Simulation summary

When AcAs (Fm-3m, no. 225) (start: HSE06) is calculated with G₀W₀@HSE06 with spin-orbit coupling, the energy margin of the topological classification (G0W0) is 0.66 eV and the E_inv (G0W0, negative for inverted bands) is 0.66 eV.